crystal & symmetry & system & method & defect formation energy E^f for a mid-gap Fermi level [eV] \\
\hline
orthorhombic silver sulfate & Fddd & N substituting for O, in the growth that favours it most & r²SCAN with HSE06 band edges & 3.52 \\
Ca₆Bi₂AsP & P2₁/c & O substituting for As, in the growth that favours it most & r²SCAN+rVV10 with HSE06 band edges & 1.30 \\